DFT results

| Crystal | Space group | Case | Theory | Remark | Result |
|---|---|---|---|---|---|
| orthorhombic strontium indium arsenide (Sr3In2As4) | Pnnm, orthorhombic | - | r2SCAN and r2SCAN+rVV10 | - | highest LO frequency of the IR-active modes 227 cm^-1 |
| hexagonal samarium nickel gallium sulfide (Sm3NiGaS7) | P63, hexagonal | - | r²SCAN | - | mean vibrational wavenumber of the Sm sublattice 105 cm^-1; mean vibrational wavenumber of the Ni sublattice 148 cm^-1; mean vibrational wavenumber of the Ga sublattice 190 cm^-1; mean vibrational wavenumber of the S sublattice 242 cm^-1 |
| AgCuAl2Se4 | I-42m | at 300 K | r²SCAN | - | a-axis lattice thermal conductivity of a single 100 nm grain 1.8 W/(m K); b-axis lattice thermal conductivity of a single 100 nm grain 1.8 W/(m K); lattice thermal conductivity κ_L of an individual 100 nm crystallite along the c axis 0.92 W/(m K) |
| orthorhombic cesium platinum sulfide (Cs2Pt3S4) | Fmmm, orthorhombic | free holes | HSE06 + spin-orbit coupling | - | Seebeck coefficient at 300 K and a carrier concentration of 1e+18 cm⁻³ 543 uV/K; Seebeck coefficient at 300 K and a carrier concentration of 1e+19 cm⁻³ 348 uV/K; Seebeck coefficient at 300 K and a carrier concentration of 1e+20 cm⁻³ 176 uV/K; Seebeck coefficient at 300 K and a carrier concentration of 1e+21 cm⁻³ 82 uV/K |
| orthorhombic BiCa4NTe | Cmcm, orthorhombic | - | HSE06 + spin-orbit coupling | - | S_a (undoped, 600 K) -299 uV/K; S_a (undoped, 900 K) -190 uV/K; intrinsic S_bb(600 K) 531 uV/K; intrinsic S_bb(900 K) 355 uV/K; S_c (undoped, 600 K) -111 uV/K; S_c (undoped, 900 K) -86 uV/K |
| enargite-type Cu3SbS4 | - | - | r2SCAN + spin-orbit coupling | The undoped crystal's own electrons and holes change the coefficient by 10 μV/K or more up to 10²⁰ per cm³ at 300 K, up to 10²⁰ at 600 K and up to 10²¹ at 900 K, and the second set's often at heavier doping and lower temperature too. Those values, of which some even have their sign reversed, hang on the gap, and on giving electrons and holes the same relaxation time. r2SCAN usually makes a gap too narrow. HSE06 gives these bands a gap of 0.49 eV | intrinsic carrier concentration n_i at T = 300 K 1.2e+19 cm⁻³; intrinsic carrier concentration n_i at T = 600 K 7.6e+19 cm⁻³; intrinsic carrier concentration n_i at T = 900 K 2e+20 cm⁻³ |
| triclinic Zn2AsO5H | P-1, triclinic | free holes | r2SCAN + spin-orbit coupling | - | maximum PF/τ at 300 K 16 ×10¹⁰ W/(m K² s); maximum PF/τ at 600 K 22 ×10¹⁰ W/(m K² s); maximum PF/τ at 900 K 24 ×10¹⁰ W/(m K² s) |
| hexagonal lithium borocarbide (LiBC) | P63/mmc, hexagonal | at 600 K | r²SCAN | - | median mean free path of heat-carrying phonons 14 nm; κ-weighted median phonon speed 9.3 km s⁻¹; median lifetime of the phonons responsible for heat conduction 1.6 ps |